Simulation summary

hybrid DFT (HSE06) run on carbon on the oxygen site with added hydrogen near the interface of a-SiO₂ on a-InGaZnO₄, depth in a-InGaZnO₄ = 2.5 Å, relative to interface 2 (remark: one site in one model; the passivant doesn't stay bonded at the defect; this method missed its lab check) finished: a_iso (115In, atom with the most spin, q = +6) = 7161.1 MHz
hybrid DFT (HSE06) run on In_P defect close to the pseudomorphic In₀.₅Ga₀.₅As-on-InP(001) interface, 2.1 Å from interface 1 on the InP side, site with 4 In neighbors (remark: one site in one model; this method missed its lab check) finished: a_iso (115In, atom with the most spin, q = -1) = -89.4 MHz